gas-phase activation of H2S by Rh(Me-amd)(CO)2 to give the oxidative addition product RhH(Me-amd)(SH)(CO)2, Me-amd: N,N'-dimethylacetamidinate / ωB97X-D3(BJ) / Hirshfeld charge on the Rh in the first reactant 0.22 e / S-H distance (reacting bond in the second reactant) 1.34 Å / S-H Mayer bond order (reacting bond in the second reactant) 0.99 / Hirshfeld charge on the S in the second reactant -0.13 e